Within PET-OMat-S (machine-learned potential), HfSiC<sub>2</sub> (#156) is found to have a shear modulus (VRH average) of 54.48 GPa, a polycrystalline Young's modulus (Hill) of 146.4 GPa, an elastic constant C<sub>11</sub> of 258.1 GPa, an elastic constant C<sub>12</sub> of 88.03 GPa, an elastic constant C<sub>13</sub> of 117.5 GPa and an elastic constant C<sub>33</sub> of 249.0 GPa.

cerium(III) vanadium(III) oxide (#221) was studied in DFT-PBEsol, where its mean density of states in a window of roughly ±0.2 eV centred on E<sub>F</sub> equals 1.546 states/eV per atom, its DOS spin polarization near E<sub>F</sub> equals 71.74 % and its largest on-site spin moment equals 0.983 μ_B.

Within DFT (LDA), Cs<sub>2</sub>RbSn<sub>3</sub>I<sub>9</sub> (#164) is found to have a formation energy per atom of -1.22 eV per atom.

Al<sub>2</sub>PCl<sub>2</sub>Br (#10) was studied in PBE+D3(BJ), where its static dielectric constant ε<sub>0</sub> equals 5.7.

β-tin silicon (#141) was studied in DFT-r2SCAN (remark: doubtful: it includes the strain energy of another functional's geometry), where its ΔE relative to C2/m equals 324.5 meV per atom.

Sr2ZrHfO6 (Amm2) (at 4 GPa) was studied in GW (G0W0 from PBE), where its theoretical E<sub>g</sub> (direct) equals 5.471 eV.

Within rev-vdW-DF2, MgGeO<sub>2</sub> (#129) is found to have an atomic volume of 13.5 Å^3/atom.

Within DFT-PBEsol, PbGe<sub>3</sub> (#187) (on the lattice of SnGe3) is found to have a mean density of states in a window of roughly ±0.2 eV centred on E<sub>F</sub> of 0.146 states/eV per atom.

Within GW (G0W0 from PBE), PbZnTe<sub>2</sub> (#115) is found to have a theoretical E<sub>g</sub> (direct) of 1.748 eV.

CoZnO2 (P3m1) (+1.5% biaxial strain in the (0001) plane) was studied in DFT-PBEsol (remark: not the ground state; doubtful), where its mean density of states in a window of roughly ±0.2 eV centred on E<sub>F</sub> equals 0.407 states/eV per atom and its DOS spin polarization near E<sub>F</sub> equals -94.81 %.

PdIr3SiGe3 (Pm) was studied in DFT-PBEsol, where its average distance from the Ir site to its 10 nearest neighbors equals 2.683 Å.

Cd<sub>2</sub>WC<sub>2</sub> (#44) was studied in MACE-MPA-0 (machine-learned potential) (remark: doubtful: it relaxed to a cell whose proportions differ from the given one's by over 8%; without LO-TO splitting), where its highest phonon wavenumber at q = 0 (without LO–TO splitting) equals 514 cm-1.